{"formula": "HfSiO4 in the amorphous state", "case": "reaction Hf-O + H2 → Hf-H + H-O of one molecule with one Hf-O bond, single representative site, initially r(Hf–O) = 2.06 Å, 6 O on the attacked Hf, 3 Hf on the leaving O, angles to the bond 111°/115°, transition state", "xc": "r2SCAN+rVV10", "remark": "a learned potential made the glass; other bonds change too; the attacked bond doesn't fully break", "imaginary frequency ω_i of the unstable mode in an otherwise rigid glass [cm^-1]": 381, "distance of the departing oxygen atom from the attacked hafnium atom [Å]": 2.21, "distance from the molecule-derived attacking H to the attacked Hf site [Å]": 3.16, "r(attacking H···transferred H) [Å]": 1.57, "d(O_leaving–H_transferred) [Å]": 1.01}
{"formula": "borophosphosilicate glass (Si28B6P4O75, B:P:Si = 3:2:14)", "case": "reaction P=O + H2O → P(OH)-OH of one molecule with one P=O bond, at one 1.45 Å bond picked as typical, with the attacked P bonded to O at 1.45, O at 1.57, O at 1.57 and O at 1.58 Å, and the double bond's O to P at 1.45 Å, the 2nd of 2 such, at the transition state", "xc": "r2SCAN+rVV10", "remark": "the glass is a bond-switching model", "imaginary frequency ω_i of the unstable mode in an otherwise rigid glass [cm^-1]": 1069, "distance from the attacked P to the double bond's O [Å]": 1.54, "d(P–O) between the attacked atom and the O from the molecule [Å]": 2.03, "distance between the O of the molecule and the transferred H [Å]": 1.28, "distance from the double bond's O to the transferred H [Å]": 1.18}
{"formula": "a-SiCN:H with 39 at.% H (modeled as Si36N22C28H54)", "case": "reaction Si-CH3 + H2S → Si-SH + CH4 of one molecule with one Si-CH3 bond, at one 1.87 Å bond picked for a low product, with the attacked Si bonded to 2 N and 2 C, and the leaving C to 3 H and 1 Si at angles of 109°, 110° and 114° to the bond, at the transition state", "xc": "r2SCAN+rVV10", "remark": "the glass is a bond-switching model; other bonds change too", "imaginary frequency ω_i of the unstable mode in an otherwise rigid glass [cm^-1]": 893, "distance of the departing carbon atom from the attacked silicon atom [Å]": 2.37, "d(Si–S) between the attacked atom and the S from the molecule [Å]": 3.81, "distance between the S of the molecule and the transferred H [Å]": 1.79, "d(C_leaving–H_transferred) [Å]": 1.31}
{"formula": "non-crystalline SiC hydrogenated to 42 at.% H (cell formula Si40C44H60)", "case": "reaction Si-H + NH3 → Si-NH2 + H2 of one molecule with one Si-H bond, at one 1.48 Å bond picked as typical, with the attacked Si bonded to 1 H, 1 C and 2 Si, and the leaving H to 1 Si, at the transition state", "xc": "r2SCAN+rVV10", "remark": "the glass is a bond-switching model; a higher saddle may lie on the way", "imaginary frequency ω_i of the unstable mode in an otherwise rigid glass [cm^-1]": 455, "distance of the departing hydrogen atom from the attacked silicon atom [Å]": 2.40, "d(Si–N) between the attacked atom and the N from the molecule [Å]": 1.85, "distance between the N of the molecule and the transferred H [Å]": 1.14, "separation between the leaving and transferred hydrogen atoms [Å]": 1.22}